Simulation summary

At the DFT (PBEsol) level, La2FeNiO6 [R-3, no. 148] (remark: doubtful: the cells may be in different spin or electronic states, so their differences needn't come from the stated change) shows a R(589 nm) of 25.24 %, a refractive index n (λ = 589 nm) of 1.718, a 589 nm extinction coefficient of 1.343, a refractive index n (λ = 193 nm) of 2.124 and a 193 nm extinction coefficient of 1.246.
At the r2SCAN meta-GGA level, NiAgCuAl [Pmmm] (+2% biaxial strain in the (001) plane) (remark: doubtful) shows a strain energy of 6.477 meV per atom.